First-principles data

Mg5Ti13O30 in Cm was studied in r2SCAN+U, where its elastic constant (C11) equals 286 GPa, its elastic constant (C12) equals 94.6 GPa, its elastic constant (C13) equals 163 GPa, its elastic constant (C22) equals 274 GPa, its elastic constant (C23) equals 110 GPa and its elastic constant (C33) equals 305 GPa. Au₄NiMg₂ in I4/mmm was studied in r2SCAN, where its elastic constant (C11) equals 169 GPa, its elastic constant (C12) equals 95.9 GPa, its elastic constant (C13) equals 94.6 GPa, its elastic constant (C33) equals 131 GPa, its elastic constant (C44) equals 58.5 GPa and its elastic constant (C66) equals 32.1 GPa. Within r2SCAN, Ca4SiN4 in P-1 is found to have an elastic constant (C44) of 61.4 GPa, an elastic constant (C55) of 52.7 GPa, an elastic constant (C66) of 55.2 GPa, an elastic constant (C14) of -8.2 GPa, an elastic constant (C15) of 22.4 GPa and an elastic constant (C16) of -27.9 GPa. Within r2SCAN, Sn₁₃Ir₄Sm₃ in Pm3̄n is found to have an elastic constant (C11) of 188 GPa, an elastic constant (C12) of 55.1 GPa and an elastic constant (C44) of 49.4 GPa. Within r2SCAN, Al₃Ir₂NiZr₃ in P6̄2m is found to have an elastic constant (C11) of 255 GPa, an elastic constant (C12) of 97.4 GPa, an elastic constant (C13) of 150 GPa, an elastic constant (C33) of 198 GPa and an elastic constant (C44) of 105 GPa. MoMg₃O₆ in R3̄ was studied in r2SCAN, where its elastic constant (C15) equals 24.7 GPa. Within r2SCAN, SnCu₂F₈ in C2/m is found to have an elastic constant (C11) of 119 GPa, an elastic constant (C12) of 26.3 GPa, an elastic constant (C13) of 36.7 GPa, an elastic constant (C22) of 147 GPa, an elastic constant (C23) of 53.5 GPa and an elastic constant (C33) of 79.8 GPa. Within r2SCAN, ScCo6Zn6 in Immm is found to have an elastic constant (C11) of 253 GPa, an elastic constant (C12) of 99.2 GPa, an elastic constant (C13) of 55.4 GPa, an elastic constant (C22) of 269 GPa, an elastic constant (C23) of 47.5 GPa and an elastic constant (C33) of 275 GPa. ScGdGe in I4/mmm was studied in r2SCAN, where its elastic constant (C11) equals 129 GPa, its elastic constant (C12) equals 46.8 GPa, its elastic constant (C13) equals 38.5 GPa, its elastic constant (C33) equals 171 GPa, its elastic constant (C44) equals 45.4 GPa and its elastic constant (C66) equals 70.6 GPa. calcium tetrahydroxyborate in P1̄ was studied in r2SCAN+rVV10, where its elastic constant (C24) equals -7.2 GPa, its elastic constant (C25) equals 4.7 GPa, its elastic constant (C26) equals 3.3 GPa, its elastic constant (C34) equals -7.9 GPa, its elastic constant (C35) equals -4.0 GPa and its elastic constant (C36) equals -4.8 GPa. Within r2SCAN+rVV10, C9H16B9CoP2 in P-1 is found to have an elastic constant (C24) of 0.0 GPa, an elastic constant (C25) of -1.2 GPa, an elastic constant (C26) of 0.9 GPa, an elastic constant (C34) of 1.1 GPa, an elastic constant (C35) of 1.9 GPa and an elastic constant (C36) of -0.4 GPa. Within r2SCAN, Ga₄Mg₅ in C2/m is found to have an elastic constant (C11) of 86.2 GPa, an elastic constant (C12) of 34.1 GPa, an elastic constant (C13) of 42.8 GPa, an elastic constant (C22) of 91.3 GPa, an elastic constant (C23) of 35.4 GPa and an elastic constant (C33) of 73.9 GPa.